TlSiH2Br (P21/m) / r2SCAN+rVV10 / ΔE_f -0.32 eV per atom
Rb2AgSbI6 (R-3) / r2SCAN+rVV10 / cell volume per atom 40.8 A^3/atom
SnNa6O5 (I4mm, tetragonal) / hybrid DFT (HSE06) / theoretical E_g^dir 3.42 eV / theoretical band gap with SOC 3.42 eV / mass per unit volume 3.55 g/cm3 / energy relative to competing phases 6 meV atom⁻¹
Ir2ZnSe4 (Fd-3m, cubic) / r2SCAN+rVV10 / cell volume per atom 20.4 A^3/atom